At the HSE06 level, Pb replacing Ca in CaF2 (space group Fm-3m, cubic) shows a nearest-neighbour Pb–F distance, charge state -3 of 2.49 angstrom, a Pb off-site displacement, q = -3 of 0.73 angstrom, a nearest-neighbour Pb–F distance, charge state -4 of 3.04 angstrom and a Pb off-site displacement, q = -4 of 0.78 angstrom.